{"formula": "diindium triselenide", "sg": "Cmc21", "case": "carriers: both", "xc": "HSE06", "min[E_VB1(k) − E_VB2(k)] for the top two valence bands near the VBM (HSE06) [eV]": 0.13, "electron–hole directional contrast (HSE06)": 7.0, "average effective mass of the heavier carrier (HSE06) [m₀]": 0.71}